First-principles data

Calculations on a cadmium atom occupying an indium lattice site (Cd_In) in Tl3In2I5 (thallium indium iodide) (space group C2/m, No. 12) (1 of 6 replaced) with HSE06 yield a theoretical largest Eg near the Fermi energy of 0.949 eV, a theoretical energy separation between the highest filled and lowest empty states of 0.849 eV, a total spin moment ms of the cell of 1 μ_B and a maximum spin magnetic moment on a single atom of 0.326 μ_B.